cubic yttrium oxide, pair made of yttrium-site aluminum and oxygen-site nitrogen, charge +4, C1 symmetry, local vibrational mode: the highest of 6
functional: RPBE at r²SCAN's lattice
remark: its lab check passed, but had no case like this
harmonic wavenumber: 1138 cm-1

gaseous WO2(OtBu)2⁺, doublet, cation of: bis(tert-butoxo)dioxotungsten
functional: ωB97X-D3(BJ)
Hirshfeld charge on the W atom: 1.00 e
least positive Hirshfeld charge on one lone O on the central W: -0.23 e
most positive Hirshfeld charge on one lone O on the central W: -0.10 e
Hirshfeld charge on each tert-butoxo ligand: 0.16 e
Hirshfeld spin population on the W atom: -0.04
lowest Hirshfeld spin population on one lone O on the central W: 0.15

second transition state of Ti-O bond breaking during aqueous etching of TiO$_2$ with HF (modeled by the Ti(OH)$_2$F-OTi(OH)$_3$ cluster), 3 further explicit waters, etchant at 1 mol/L, a path on which the metal first binds the new group; at this point: Ti-O breaks
functional: ωB97M-V/SMD//B3LYP-D4
Ti-O Wiberg bond order (bond to the leaving group): 0.06
intrinsic atomic orbital charge on the central Ti: 1.46 e
intrinsic atomic orbital charge on the leaving O: -0.70 e

amorphous InGaO_x (In/Ga = 2/1), Ga atom (bonded to 4 O; 3.32 Å from the defect) at two interstitial H from a split H2 (charge 0; as one H on metal and a hydroxyl; the metals nearest to either H are In at 1.7 Å, Ga at 2.5 Å, In at 2.7 Å, In at 2.8 Å and In at 3.0 Å)
functional: HSE06 on r²SCAN geometries
remark: such values missed their lab check; a learned potential made the glass
quadrupole coupling C_Q of ⁷¹Ga: 26.0 MHz

(40$\bar{4}$3) twin boundary of TaN with the WC structure
functional: PBEsol + Landauer transport
remark: the same calculation in r2SCAN missed its lab check on pure metals' clean boundaries; a lower structure may exist; sensitive to the cell, as the crystal has few channels
specific resistance: 70.3 fΩ m²
mean electron reflection probability: 74.7 %
Landauer conductance per area: 0.01063 ×10¹⁵ S/m²

monoclinic zirconia, pair made of a native oxygen interstitial and a native oxygen interstitial, C1-symmetric defect with net charge -2
functional: HSE06 at r²SCAN's lattice
bond length O-O (at the defect): 1.410 Å

alpha-Al2O3 in R-3c, Ge on Al's site next to Mg on Al's site, in its lowest form at each charge
functional: HSEsol
remark: the supercell may bias an open shell's anisotropy; not checked against measurements
lowest principal value of the elastic dipole (positive if it expands the crystal) (charge +1, Fermi level at the valence band top): 5.5 eV
middle principal value of the elastic dipole (positive if it expands the crystal) (charge +1, Fermi level at the valence band top): 9.3 eV
highest principal value of the elastic dipole (positive if it expands the crystal) (charge +1, Fermi level at the valence band top): 16.2 eV

Cu diffusion in bulk Ru
functional: PBEsol
remark: the same calculation in r2SCAN missed its lab check
energy of the substitutional Cu above the most stable state of Cu there: 0.00 eV
energy of the pair of substitutional Cu and a vacancy on Ru sites above the most stable state of Cu there: 2.84 eV

gaseous PMe2Ph, name: dimethyl(phenyl)phosphine
functional: G0W0@ωB97X-D3(BJ)//ωB97X-D3(BJ)
binding energy of occupied level 1 (counted from the highest, with levels of like energy grouped): 8.3 eV
binding energy of occupied level 2 (counted from the highest, with levels of like energy grouped): 9.2 eV
binding energy of occupied level 3 (counted from the highest, with levels of like energy grouped): 9.6 eV
binding energy of occupied level 4 (counted from the highest, with levels of like energy grouped): 11.3 eV
binding energy of occupied level 5 (counted from the highest, with levels of like energy grouped): 11.7 eV
binding energy of occupied level 6 (counted from the highest, with levels of like energy grouped): 12.3 eV

the reaction Hf(NH2)F2* → Hf(NH2)F* + F* on Hf/N-terminated HfN(100)
functional: rev-vdW-DF2
Hf-F distance in the transition state (breaking bond): 3.52 Å
magnitude of the transition state's imaginary frequency (rigid slab): 79 cm-1
net Bader charge on the adsorbate in the transition state: -1.01 e
zero-point correction to the forward barrier: -0.02 eV

HfB$_2$ (hafnium diboride) in P6/mmm, hexagonal, osmium diffusing by the vacancy mechanism, substitutional on the Hf site, paired with V_Hf
functional: r²SCAN
remark: not checked against measurements; an upper bound; activation energies built on it missed their lab check
migration barrier (within the (001) plane): 5.59 eV
upper bound on the migration barrier (in all three dimensions): 8.88 eV
top of the highest hop in which the guest moves (above the lowest guest-vacancy pair): 4.31 eV

intermediate of the gas-phase protolysis Ir(hfac)(CO)2 + HI → IrI(CO)2 + Hhfac, singlet, whose only reacting bonds are the old Ir-O and the new Ir-I; Hhfac: hexafluoroacetylacetone (enol), hfac: hexafluoroacetylacetonate
functional: PW6B95-D3(BJ)//ωB97X-D3(BJ)
remark: not checked against measurements
enthalpy at 298 K relative to the separated reactants: -61.5 kJ/mol

bare alpha-quartz SiO$_2$ (0001) with bridging-oxygen (siloxane) termination, reaction ZrCp(NMe2)3 → Zr(C5H5)(NMe2)2* + NMe2* (dissociative adsorption), lateral cell size 1.44 nm²
functional: RPBE//r²SCAN+rVV10
remark: not checked against measurements
adsorption energy before reaction (negative if bound): 0.44 eV

a-InGaZnO (In:Ga:Zn = 5:1:6), Zn atom (bonded to 4 O; 3.89 Å from the defect) at an O vacancy (charge +2; the missing O was bonded to 4 Zn; nearest metals Zn at 2.5 Å, Zn at 2.6 Å, Zn at 2.6 Å, Zn at 2.9 Å and Zn at 3.0 Å)
functional: HSE06 on r²SCAN geometries
remark: such values missed their lab check; a learned potential made the glass
quadrupole coupling C_Q of ⁶⁷Zn: 25.0 MHz

ordered Ga$_{0.75}$Al$_{0.25}$P in P$\bar{4}$3m, cubic, gallium-site arsenic, chemically ordered alloy
functional: r²SCAN
Bader charge of the As atom (defect charge +2): 0.28 e
Bader charge of the As atom (defect charge +1): 0.34 e
Bader charge of the As atom (defect charge 0): 0.38 e

Si(110), with one H on each top Si atom, then modified (added HF: 4.8 per nm²), recoil ejection of F from the surface, kick along the outward normal to the F atom, which has 1 F-Si bond to the surface and is outermost, 1.25 nm² cell at 0 K
functional: RPBE on r²SCAN geometries
remark: the same calculation in r2SCAN missed its lab check on differences between elements' cohesive energies
frozen-atom removal energy (to take neutral F far away with every atom frozen): 6.37 eV